| formula | symmetry | theory | result | measured |
|---|---|---|---|---|
| RbAgMoCl6 | P312 | r²SCAN+U+rVV10 | μ_0M 0.086 T | - |
| Cr4GdRb5O16 | No. 10 | DFT (r2SCAN) | μ_0M 0.19 T | - |
| Cr4FeCuS8 | No. 216 | DFT (r2SCAN) | μ_0M 0.34 T | Fe0.5Cu0.5Cr2S4 (alloy, cation-ordered spinel, F-43m): saturation moment per atom 0.247 μB (298 K, room temperature, not low-temperature saturation, vibrating sample magnetometer) |
| Ni2MgCuBa2F14 | No. 2 | r²SCAN+U | μ_0M 0.046 T; Fermi-level spin polarization 100 % | - |
| Eu2BN2Cl | R-3m | DFT (r2SCAN) | μ_0M 1.38 T; Fermi-level spin polarization 100 % | - |
| ZrFeRbS3 | No. 63 | DFT (r2SCAN) | μ_0M 0.25 T; Fermi-level spin polarization -100 % | - |
| Fe4YB2 | No. 65 | DFT (r2SCAN) | μ_0M 1.19 T; Fermi-level spin polarization -29 % | - |
| NiK3Rb3Br8 | No. 166 | r²SCAN+U+rVV10 | μ_0M 0.041 T | - |
| RuMn2Sr3O9 | No. 164 | r²SCAN+U | μ_0M 0.27 T; Fermi-level spin polarization 100 % | - |
| CuRb3Cl5 | No. 72 | r²SCAN+rVV10 | μ_0M 0.044 T | - |
| Rh2Fe3 | No. 166 | DFT (r2SCAN) | μ_0M 2.01 T; Fermi-level spin polarization -50 % | Fe0.6Rh0.4 (alloy): saturation moment per atom 2.26 μB (0 K) |
| MnAg3O4 | No. 12 | r²SCAN+U | μ_0M 0.26 T; Fermi-level spin polarization 24 % | - |
| FeNbTi2 | No. 123 | DFT (r2SCAN) | μ_0M 0.052 T; Fermi-level spin polarization 13 % | - |
| Sn2RhY3 | No. 62 | DFT (r2SCAN) | μ_0M 0.023 T; Fermi-level spin polarization 35 % | - |
| Ni4Rh3 | I4/mmm | DFT (r2SCAN) | μ_0M 0.82 T; Fermi-level spin polarization -48 % | - |
| Cu3Mg3As4O16 | No. 14 | r²SCAN+U | μ_0M 0.037 T | - |
| Cu6GaO8 | Fm-3m | DFT (r2SCAN) | μ_0M 0.064 T; Fermi-level spin polarization -85 % | - |
| Np2CrS6 | No. 14 | DFT (r2SCAN) | μ_0M 0.52 T; Fermi-level spin polarization 84 % | - |
| Ba3Sr4Ag4 | Immm | DFT (r2SCAN) | μ_0M 0.003 T; Fermi-level spin polarization 2 % | - |
| Rh6Ni8Ta | No. 2 | DFT (r2SCAN) | μ_0M 0.54 T; Fermi-level spin polarization -48 % | - |
| NpRbI4 | No. 2 | r²SCAN+rVV10 | μ_0M 0.16 T | - |
| CuCs2H4F10 | No. 14 | DFT (r2SCAN) | μ_0M 0.047 T | - |
| NiFe6Ge | No. 12 | DFT (r2SCAN) | μ_0M 2.10 T; Fermi-level spin polarization -56 % | - |
| Pt3Ni2Co3 | No. 71 | DFT (r2SCAN) | μ_0M 1.00 T; Fermi-level spin polarization -68 % | - |
| AgSr4 | No. 87 | DFT (r2SCAN) | μ_0M 0.008 T | - |
| SnInPd4Mn2 | No. 166 | DFT (r2SCAN) | μ_0M 0.79 T; Fermi-level spin polarization -8 % | - |
| ThAg3Br8 | No. 166 | r²SCAN+rVV10 | μ_0M 0.033 T; Fermi-level spin polarization -92 % | - |
| TiFeRuIr | F-43m | DFT (r2SCAN) | μ_0M 0.99 T; Fermi-level spin polarization -5 % | - |
| Fe7La2 | No. 166 | DFT (r2SCAN) | μ_0M 1.29 T; Fermi-level spin polarization -63 % | - |
| Mn2CoSn3 | Cmmm | DFT (r2SCAN) | μ_0M 0.81 T; Fermi-level spin polarization -11 % | - |
| GaCaF6 | No. 225 | DFT (r2SCAN) | μ_0M 0.083 T; Fermi-level spin polarization -100 % | - |
| Sc2HCl3 | No. 12 | r²SCAN+rVV10 | μ_0M 0.097 T; Fermi-level spin polarization 99 % | - |